Computed values

We ran r²SCAN + Boltzmann transport with a constant mean free path on zirconium tritelluride in P21/m, no. 11 (r2SCAN structure, axes b < a < c) (remark: this method missed its lab check; without dispersion, so weakly bound layers or chains may lie too far apart; a component's sign depends on the scattering that is assumed; so anisotropic that a polycrystal's value can lie far from the mean; numerically unsure, as it hardly conducts in one direction) and found that its ordinary weak-field Hall coefficient at 295 K (negative if electron-like) (averaged over directions) is -23.1 ×10⁻¹⁰ m³/C.

When the gas-phase ion-pair formation e⁻ + WO2F2 → WOF2⁺ + O⁻ + e⁻ is calculated with r²SCAN-D4//ωB97X-D3(BJ) (remark: not checked against measurements), the thermochemical threshold energy at 0 K is 14.93 eV.

We ran rev-vdW-DF2 on the reaction Zn(iPr-amd)(C2H5)* → Zn(C2H5)* + iPr-amd* on Co(0001) (iPr-amd: N,N'-diisopropylacetamidinate) (remark: this method puts whole depositions too far uphill) and found that its reaction energy (each species adsorbed separately) is -0.38 eV.

When the F-O pair (F off-centre on a vacant Al site and interstitial O) in Al in Fm-3m (108-site supercell) is calculated with PBEsol on rescaled r²SCAN geometries (remark: not checked against measurements; takes r2SCAN's k-mesh correction, which is too large for this functional; may include binding to the vacancy beside F; the interaction reaches far, so further shells and periodic images may matter; only an order of magnitude, with no vibrational entropy), the log10 of the equilibrium pairing constant (the pairs' concentration over the product of the lone atoms', all per host atom, in dilute solution at 100 °C) is 4.4 and the log10 of the equilibrium pairing constant (the pairs' concentration over the product of the lone atoms', all per host atom, in dilute solution at 400 °C) is 2.7.

We ran scalar-relativistic ωB97M-V on an isolated pair of neutral Al and Te atoms (lowest electronic state found, relative to the separate atoms) (remark: not checked against measurements) and found that its interaction energy (1.1 Å apart) is 76.05 eV, its interaction energy (1.2 Å apart) is 51.49 eV, its interaction energy (1.3 Å apart) is 35.04 eV, its interaction energy (1.4 Å apart) is 23.51 eV, its interaction energy (1.5 Å apart) is 15.23 eV and its interaction energy (1.6 Å apart) is 9.230 eV.

When the oxygen vacancy complexed with sulfur in the vicinity of the interface of amorphous Al2O3 with bixbyite-type In2O3(001) (0.1 Å into the amorphous Al2O3 from interface 1) is calculated with HSE06 (remark: one site in one model; a nearby site is lower; a lower state of another sort isn't counted; a lower structure may be missing; not checked against measurements), the passivation reaction energy (negative if exothermic) exchanging atoms with orthorhombic S8 (Fermi level at mid-gap of bixbyite In2O3) is 1.72 eV and the passivation reaction energy (negative if exothermic) from H2S, releasing H2 (Fermi level at mid-gap of bixbyite In2O3) is 2.14 eV.

When monoclinic P21/c ZrO2 co-doped with Ca (3.12%) and Ta (6.25%) on the cation sublattice (stress-free, one quasi-random Zr29Ta2CaO64 cell) is calculated with HSE06 on r²SCAN+rVV10 geometries (remark: not checked against measurements), the highest filled level relative to the polar Pca21 phase's (aligned at the anions) is -0.02 eV and the lowest empty level relative to the polar Pca21 phase's (aligned at the anions) is -0.14 eV.

We ran optB88-vdW//rev-vdW-DF2 on N–O bond cleavage in adsorbed NO, leaving N* and O*, on CoSi(100) with mixed Co/Si termination (remark: not checked against measurements) and found that its reaction energy (each species adsorbed separately) is -1.51 eV.